Calculated properties

HSE06+D3(BJ)//r2SCAN+rVV10 predicts that an adsorbed tantalum cluster of 6 atoms on single-layer MoTe<sub>2</sub> (most stable cluster geometry obtained, surface reaction not included) (remark: the same calculation in r2SCAN+rVV10 missed its lab check; the program warned about an electronic state) has a binding energy per atom relative to free atoms (positive = bound) of 5.42 eV and an energy to split into supported clusters of 4 and 2 atoms of 5.09 eV. HSE06+D3(BJ)//r2SCAN+rVV10 gives Al_2 cluster on β-Si<sub>3</sub>N<sub>4</sub>(10-10) with 4.5 NH<sub>2</sub> and 4.5 NH groups per nm² (most stable cluster geometry obtained, surface reaction not included) (remark: the same calculation in r2SCAN+rVV10 missed its lab check) a binding energy per atom relative to free atoms (positive = bound) of 1.87 eV. HSE06+D3(BJ)//r2SCAN+rVV10 gives a 2-atom Mn cluster on bare InP(110) (lowest form found, unreacted with the surface) (remark: the same calculation in r2SCAN+rVV10 missed its lab check; an atom lies within the surface; a much lower form may have been missed; rests on an intact structure that is metastable against reacting with the surface; the heaped form may be barely stable, or a saddle) a binding energy per atom relative to free atoms (positive = bound) of 2.16 eV. PBEsol gives In5 supported on trimethylsilylated α-cristobalite SiO<sub>2</sub>(101) with OSiMe3 and OH surface densities of 2.4 and 2.4 nm⁻², respectively (most stable cluster geometry obtained, surface reaction not included) (remark: the same calculation in r2SCAN+rVV10 missed its lab check; may include a change of the surface itself; an atom lies within the surface; rests on an intact structure that is metastable against reacting with the surface) a binding energy per atom relative to free atoms (positive = bound) of 1.56 eV and an energy to split into supported clusters of 3 and 2 atoms of 2.53 eV. rev-vdW-DF2 gives Sn4 on S-deficient monolayer MoS<sub>2</sub> (freestanding, one S vacancy per 16 top S sites) (most stable cluster geometry obtained, surface reaction not included) (remark: the same calculation in r2SCAN+rVV10 missed its lab check; the program warned about an electronic state; the flat form isn't level) a binding energy per atom relative to free atoms (positive = bound) of 2.93 eV. HSE06+D3(BJ)//r2SCAN+rVV10 gives Mg_4/m-HfO<sub>2</sub>(-111) (clean surface) (most stable cluster geometry obtained, surface reaction not included) (remark: the same calculation in r2SCAN+rVV10 missed its lab check; the flat form isn't level) a binding energy per atom relative to free atoms (positive = bound) of 1.21 eV and an energy to split into supported clusters of 2 and 2 atoms of 0.90 eV. r2SCAN+rVV10 gives a 2-atom Mn cluster on bare wurtzite ZnO(10-10) (lowest form found, unreacted with the surface) (remark: this method missed its lab check) a binding energy per atom relative to free atoms (positive = bound) of 2.64 eV. rev-vdW-DF2 gives Sn_6 on Si(100)-(2×1) fully terminated by H at one H per dimer atom (most stable cluster geometry obtained, surface reaction not included) (remark: the same calculation in r2SCAN+rVV10 missed its lab check; the program warned about an electronic state) a binding energy per atom relative to free atoms (positive = bound) of 2.75 eV. rev-vdW-DF2 predicts that a 2-atom Nb cluster on bare AlN(10-10) (lowest form found, unreacted with the surface) (remark: the same calculation in r2SCAN+rVV10 missed its lab check; the program warned about an electronic state) has a binding energy per atom relative to free atoms (positive = bound) of 4.87 eV.